Computed values

free-standing (100) slab of nonpolar orthorhombic (Pbcn) ZrO₂ with 6 cation layers, HF adsorbed on both surfaces at 1 per 29 Å² each, indexed to lattice parameters 5.0, 5.6 and 5.2 Å by r2SCAN+rVV10 (remark: not checked against measurements; the Pbcn crystal isn't quite a minimum) -> mean nearest-neighbor cation–anion distance in cation layer 1 from the surface (two-face average) 2.087 Å, mean nearest-neighbor cation–anion distance in cation layer 2 from the surface (two-face average) 2.132 Å, mean nearest-neighbor cation–anion distance in cation layer 3 from the surface (two-face average) 2.123 Å